Computed values

compound & theory & remark & result \\
\hline
P63/mmc K3As(10-11) on Fm-3m CrN(100) & r²SCAN+rVV10 & - & ideal work of separation (W_sep) 0.465 J/m²; smallest cross-interface atomic separation 2.84 Å; interface dipole -1.56 eV \\
Pd₄S(110) [P4̄2₁c] with a Pt(100) [Fm3̄m] overlayer, lattice match 4 & r²SCAN+rVV10 & - & ideal work of separation (W_sep) 3.88 J/m²; smallest cross-interface atomic separation 2.65 Å; work function difference (Pt minus Pd₄S) 0.989 eV \\
Pna21 ZnCl2(010) on I-42d CuGaS2(110) & r²SCAN+rVV10 & - & ideal work of separation (W_sep) 0.661 J/m²; smallest cross-interface atomic separation 2.24 Å; interface dipole 0.405 eV \\
Sc(0001) in contact with KBr(001) & r²SCAN+rVV10 & this method failed a lab check: a work of adhesion's change between two substrates & separation work 0.380 J/m²; work of adhesion (limited to the metal's work of cohesion) 0.384 J/m²; equilibrium contact angle 138 degrees \\
CdF₂(110) [Fm3̄m] with a Sc₂Se₃(001) [Fddd] overlayer & r²SCAN+rVV10 & - & ideal work of separation (W_sep) 1.22 J/m²; smallest cross-interface atomic separation 2.03 Å; interface dipole 1.44 eV \\
P-6m2 WN(0001) on Fm-3m Cu(111), fit 3 & r²SCAN+rVV10 & - & ideal work of separation (W_sep) 4.77 J/m²; smallest cross-interface atomic separation 2.48 Å; work function difference (WN minus Cu) 0.307 eV \\
LiNbO₃(112̄0) [R3c] with a TiAl₃(112) [I4/mmm] overlayer & r²SCAN+rVV10 & this method failed a lab check: work of separation & ideal work of separation (W_sep) 1.68 J/m² \\
Pnma SrNbO3(010) on P42/nmc ZrO2(001), fit 2 & r²SCAN+rVV10 & this method failed a lab check: work of separation & ideal work of separation (W_sep) 1.39 J/m² \\
Au(111) [Fm3̄m] with a TiTc(111) [Pm3̄m] overlayer & r²SCAN+rVV10 & - & ideal work of separation (W_sep) 3.58 J/m²; smallest cross-interface atomic separation 2.62 Å; work function difference (TiTc minus Au) -1.41 eV \\
LaNbO₄(010) [C2/c] with a MnPt(110) [P4/mmm] overlayer & r²SCAN+rVV10 & this method failed a lab check: work of separation & ideal work of separation (W_sep) 1.43 J/m² \\
LaGaO₃(100) [Pnma] with a Ta(110) [Im3̄m] overlayer & r²SCAN+rVV10 & this method failed a lab check: work of separation & ideal work of separation (W_sep) 2.86 J/m² \\
RbDyO₂(101̄4) [R3̄m] with a GaP(110) [F4̄3m] overlayer & r²SCAN+rVV10 & - & ideal work of separation (W_sep) 0.674 J/m²; smallest cross-interface atomic separation 1.92 Å; interface dipole 3.17 eV \\